| Formula | Space group | Case | Method | Remark | Effective mass of electrons [m_0] |
|---|---|---|---|---|---|
| CaAgSb | P63mc | - | r2SCAN | - | 0.35 |
| ScPtSb | F-43m | using the YPtSb cell parameters | r2SCAN | doubtful: the gap is so narrow that the bands may be inverted | 0.04 |
| Hg3PI3 | Pm | - | PBEsol+D3(BJ) | - | 0.11 |
| Hf2SiS6 | P-31m | - | rev-vdW-DF2 | doubtful: the gap is so narrow that the bands may be inverted | 0.39 |
| Al3NPAs | Imm2 | - | LDA | - | 0.17 |
| CsRbLi2Br4 | Amm2 | - | PBEsol | - | 0.36 |
| Ag2CuTaTe4 | P-42m | - | vdW-DF2 | doubtful | 1.09 |
| HfTeH2 | R3m | - | TM | - | 0.28 |
| LuCuO2 | R-3m | - | PBEsol | - | 0.65 |
| Rb2NaAsBr2Cl4 | I4/mmm | - | r²SCAN+rVV10 | - | 0.52 |
| Sr2AuP | Fm-3m | - | SOGGA | - | 0.13 |
| CaLa2ZrO6 | R-3 | - | HISS | - | 0.68 |
| RbH2I | Pmmn | - | SCAN+rVV10 | - | 1.03 |
| KNaSnPbBr6 | R3 | - | LDA | - | 0.59 |
| Ga2GeS | I-42d | - | mBJ | - | 0.12 |
| Mg2Zn4Se3S2Te | P1 | - | r2SCAN | - | 0.17 |
| Mg2Bi2O7 | C2/m | - | r2SCAN | - | 0.25 |
| LiSeAsS | Pm | - | r2SCAN | - | 0.11 |
| Cs2SbO3F | I4mm | - | TASK | - | 0.53 |
| KRb3Mg4Bi4 | I4mm | - | SCAN | - | 0.07 |
| Pb2TeBr2 | R-3m | - | r²SCAN+rVV10+SOC | - | 0.21 |
| Sc2GaAlN4 | P2/m | - | r2SCAN | doubtful | 0.44 |
| Ag2BiGaS4 | I-4 | - | LDA | doubtful | 0.64 |
| BaSrLaNbO6 | Cm | - | r²SCAN+D3(BJ)-ATM | doubtful | 1.09 |